Calculated properties

Task: estimate the r2SCAN+rVV10 result for In2SnBr6 in R3.
Answer: volume 32 Å³ per atom